Calculated properties

[r²SCAN] rhombohedral RhEuSr3O6 (No. 167): CBM effective mass = 41.00 m0
[r²SCAN] CrFe4Ga (Imma): plasma frequency = 3.36 eV, Fermi-surface rms average of v_F = 2.98 ×10⁵ m/s, ρλ = 15.7 ×10⁻¹⁶ Ω m², lowest free-carrier plasma energy = 3.08 eV, largest principal plasma frequency = 3.73 eV, product of resistivity and electron mean free path along the most favourable axis = 12.5 ×10⁻¹⁶ Ω m²